Calculated properties

Formula; Space group; Theory; Remark; Enthalpy of formation [eV atom⁻¹]
GeS7Sn3Te; P3m1; rev-vdW-DF2; -; -0.37
Mg2MoW; P4mm; WC; -; 0.28
BeHg2ZnTe4; R3m; TM; doubtful: it includes the strain energy of another functional's geometry; -0.13
HgNi2Sc3; P4/mmm; r2SCAN meta-GGA; -; -0.49
Ca2TcO4; I4/mmm; RPA@r2SCAN; -; -2.44
CdCu4Zr; F-43m; PET-OMAD-S (machine-learned potential); -; -0.18
ZrScTi2Ni8In4; I4/mmm; r2SCAN meta-GGA; -; -0.43
C4MoTi2V; C2/m; PET-OMat-S (machine-learned potential); -; -0.59
Ga2In2STe5; Cm; SevenNet-l3i5 (machine-learned potential); -; -0.35
RhIn2; Pnma; HSE06 hybrid DFT; -; -0.50
In2Ga3P4As; R3m; r2SCAN meta-GGA; -; -0.40
Mg2Te5Zn3; Imm2; r2SCAN meta-GGA; -; -0.75
GePdTe3; C2/m; rev-vdW-DF2; -; -0.10
CsRb3Gd4S8; R-3m; MACE-MPA-0 (machine-learned potential); -; -1.85
FePt4Zn3; I4/mmm; r2SCAN meta-GGA; -; -0.55
AuBiSn; Cm; r2SCAN meta-GGA; doubtful: it includes the strain energy of another functional's geometry; 0.02